{"formula": "Cu2CdSiS4", "sg": "I-42m", "case": "(100) surface, 13.5 Å film", "xc": "HSE06", "nearest-neighbor distance averaged over all atoms [angstrom]": 2.198, "vertical distance between the film's topmost and bottommost nuclei [angstrom]": 13.82, "minimum nearest-neighbour distance [angstrom]": 2.072}
{"formula": "In₃Ga₂AlN₆", "sg": "R3, #146", "case": "Pb_Ga center (site 1 of 2), 1 in 4", "xc": "GGA-PBEsol", "ΔE_sub [eV]": 2.69}
{"formula": "CuBiHfS4", "sg": "Imma", "case": "Zr substituting for Hf, 1 in 4", "xc": "HSE06", "ΔE_sub [eV]": -0.02}
{"formula": "Pb₆S₅Te", "sg": "P3̄m1, #164", "xc": "PBEsol0", "computed widest band gap in the vicinity of the Fermi level [eV]": 1.435, "computed energy gap between occupied and unoccupied states [eV]": 1.435}
{"formula": "Ba₂Sr₃Ca₄", "sg": "C2/m, #12", "case": "V_Sr⁰ center (next to 3 Ba, 7 Ca and 2 Sr), 36-atom cell, from the pure elements", "xc": "optPBE-vdW", "remark": "doubtful: it includes the strain energy of another functional's geometry", "E_f [eV]": 1.05}
{"formula": "LaBi₂Sb₂(100) surface", "sg": "Cmcm, #63", "case": "9.0 Å film", "xc": "PET-OMat-S (machine-learned potential)", "surface energy per unit area [J/m2]": 0.46}
{"formula": "NbW₈(100) surface", "sg": "I4/mmm, #139", "case": "9.5 Å film", "xc": "HSE06", "computed band gap [eV]": 0.00}
{"formula": "TiV₂Cr(110) surface", "sg": "P4/mmm, #123", "case": "6.2 Å film", "xc": "r²SCAN", "DOS within ~0.2 eV of E_F [states/eV per atom]": 1.152}
{"formula": "orthorhombic iron disulfide", "xc": "HSE03", "computed band gap [eV]": 2.35}
{"formula": "Pb3Sn3S2Se4", "sg": "P-3m1", "xc": "HSE06", "computed band gap [eV]": 0.18}
{"formula": "Ga₄AlPSb₄(100) surface", "sg": "Imm2, #44", "case": "8.5 Å film", "xc": "HSE06", "computed band gap [eV]": 0.97}
{"formula": "nickel subsulfide(0001) surface", "sg": "R32, #155", "case": "9.3 Å film", "xc": "r2SCAN+rVV10", "remark": "doubtful: it includes the strain energy of another functional's geometry", "surface energy per unit area [J/m2]": 1.70}
{"formula": "ordered CdS₀.₂₅Se₀.₇₅", "sg": "Pmm2, #25", "xc": "DD-RSH-CAM", "computed widest band gap in the vicinity of the Fermi level [eV]": 1.971, "computed energy gap between occupied and unoccupied states [eV]": 1.971}
{"formula": "CsNaPtAs₂", "sg": "C2/c, #15", "case": "V_As⁰ center, 30-atom cell", "xc": "DD-r2SCANH", "computed widest band gap in the vicinity of the Fermi level [eV]": 0.456, "computed energy gap between occupied and unoccupied states [eV]": 0.456, "total spin moment per cell [μB]": 1, "largest single-site spin moment (m_max) [μB]": 0.171}
{"formula": "W3Mo2Ge2Si8", "sg": "C2/m", "case": "Zn substituting for Ge, 1 in 6", "xc": "HSE06", "DOS within ~0.4 eV of E_F [states/eV per atom]": 0.173}
{"formula": "MgCd₃SeTe₃", "sg": "Pmm2, #25", "case": "V_Cd⁰ center (site 2 of 3), 32-atom cell", "xc": "HSE06", "computed energy gap between occupied and unoccupied states [eV]": 0.000}
{"formula": "PtNi2", "sg": "Cmcm", "case": "(001) surface, 9.2 Å film", "xc": "r2SCAN+rVV10", "net magnetization [Bohr magnetons per atom]": 0.73}
{"formula": "Sc₅Ti₃N₈", "sg": "R3̄m, #166", "case": "Ta_Sc center (site 3 of 3), 1 in 10", "xc": "r²SCAN", "ΔE_sub [eV]": 1.93}
{"formula": "Y₂SiSe", "sg": "I4₁/amd, #141", "xc": "MACE-MPA-0 (machine-learned potential)", "remark": "without LO-TO splitting", "ω_max(Γ) [1/cm]": 291}
{"formula": "ordered Cs₀.₂Rb₀.₈Br", "sg": "I4/mmm, #139", "xc": "mBEEF", "effective mass of electrons [mₑ]": 0.42}
{"formula": "V₆GeAs", "sg": "Pm3̄, #200", "xc": "MS2", "remark": "doubtful: it includes the strain energy of another functional's geometry", "E_mix (ref. V₃Ge and V₃As, both Pm3̄n) [meV/atom]": -4.504}
{"formula": "MgScCu2", "case": "(10-10) film, about 11 Å thick (on the ordered crystal's own axes), with Pd for the outermost Cu", "xc": "GGA-PBEsol", "work function [eV]": 3.81}
{"formula": "BeZn4S5", "sg": "R3m", "case": "(11-20) surface, 7.4 Å film", "xc": "HISS", "remark": "doubtful: it includes the strain energy of another functional's geometry", "surface energy per unit area [J/m2]": 0.48}
{"formula": "IrRhAl₆", "sg": "C2/m, #12", "xc": "PET-MAD-S 1.6 (machine-learned potential)", "transverse elastic wave velocity in the polycrystal [km/s]": 3.099, "elastic Debye temperature θ_D [K]": 415.7}
{"formula": "ordered Ga₀.₂₅Al₀.₇₅As", "sg": "P3m1, #156", "case": "Zn_Al center (site 2 of 3), 1 in 12", "xc": "HSE06", "computed widest band gap in the vicinity of the Fermi level [eV]": 1.739, "computed energy gap between occupied and unoccupied states [eV]": 0.000, "lab value": "undoped Ga0.25Al0.75As (alloy, F-43m): band gap 2.0 eV (300 K, indirect, Schottky barrier photoresponse)"}
{"formula": "trititanium aluminide", "sg": "P6₃/mmc, #194", "case": "Pb_Ti center, 5.56% Pb", "xc": "r²SCAN", "a-axis lattice constant [angstrom]": 5.817, "cell length c [angstrom]": 4.655, "average of the 12 shortest interatomic distances from the doping site [angstrom]": 2.939, "ΔV_atom/V_atom [%]": 1.885}
{"formula": "zirconium tungstate", "sg": "Pmn2₁, #31", "case": "Ta_Zr center, 1 in 4", "xc": "r2SCANh", "computed widest band gap in the vicinity of the Fermi level [eV]": 3.918, "total spin moment per cell [μB]": 1, "largest single-site spin moment (m_max) [μB]": 0.263, "lab value": "undoped ZrW2O8 (P213): band gap 4.0 eV (powder)"}
{"formula": "CsH", "sg": "P63/mmc", "case": "neutral Cs vacancy, 36-atom cell, Cs-rich", "xc": "LDA", "remark": "doubtful: it includes the strain energy of another functional's geometry", "E_f [eV]": 3.04}
{"formula": "MnFe₃Co", "case": "(010) film, about 8 Å thick (on the ordered crystal's own axes), with Ni for the outermost Mn", "xc": "HISS", "net magnetization [Bohr magnetons per atom]": 2.62}
{"formula": "Ga3NAs2", "sg": "Pmm2", "case": "neutral As-on-Ga antisite (site 1 of 4), 24-atom cell, from the pure elements", "xc": "PET-OMat-S (machine-learned potential)", "E_f [eV]": 1.27}
{"formula": "InGa₄Bi(112̄0) surface", "sg": "P6/mmm, #191", "case": "9.5 Å film", "xc": "HSE06", "remark": "doubtful", "DOS within ~0.2 eV of E_F [states/eV per atom]": 0.304}
{"formula": "ordered Hf₀.₅Ti₀.₅O₂", "sg": "P2₁, #4", "xc": "HSE06", "computed widest band gap in the vicinity of the Fermi level [eV]": 4.248, "computed energy gap between occupied and unoccupied states [eV]": 4.248, "lab value": "Hf0.5Ti0.5O2 (orthorhombic, Pbcn): optical gap 3.42 eV (film, annealed, indirect allowed transition, XPS Hf:Ti 0.38:0.62, optical absorption)"}